Simulation summary

compound & space group & system & theory & result \\
\hline
Au$_{2}$Ag$_{7}$ & P$\bar{6}$2m, No. 189 & (10$\bar{1}$0) surface plane, 13.7 Å slab & DFT (PBEsol) & electron work function 4.69 eV \\
Ca$_{6}$Mg$_{5}$Al & C2/m, No. 12 & neutral magnesium vacancy (VMg) (site 3 of 3), 24-atom supercell, elemental reference states & r2SCAN meta-GGA & E$_{f}$ 0.63 eV \\